## Ga3AsPN (space group P21)
r2SCAN+rVV10 results
remark: doubtful: it includes the strain energy of another functional's geometry
energy of mixing from Ga3P2N and Ga3As2N in the Cmc21 structure: 2.442 meV/atom

## Ga6As3PN2 (space group P1, triclinic)
PBE0 results
remark: doubtful: it includes the strain energy of another functional's geometry
energy of mixing from Ga3P2N and Ga3As2N in the Cmc21 structure: 2.886 meV/atom